DFT results

1. GaScAg₂SSe₃ (space group P1, No. 1): hybrid DFT (HSE06) formation energy -0.89 eV per atom
2. Ta₂O₅ (space group Cmmm, No. 65), P = 3 GPa: PET-OMAD-S (machine-learned potential) VRH shear modulus G 65.81 GPa, Hill Young's modulus EH 180.6 GPa, Poisson's ratio νH in the Hill approximation 0.372, polycrystalline P-wave velocity 6.470 km/s, transverse wave speed cT in a polycrystalline solid 2.921 km/s, elastic-constant Debye temperature TD 411.0 K [expt.: Ta2O5 (phase not stated): shear modulus 58 GPa (effective C44 of textured sputtered film, surface acoustic waves), Young's modulus 133 GPa (film, dual ion beam sputtered), Poisson's ratio 0.23 (deposited film), longitudinal speed of sound 4.8 km/s (textured sputtered film, surface acoustic waves), transverse speed of sound 2.6 km/s (textured sputtered film, surface acoustic waves)]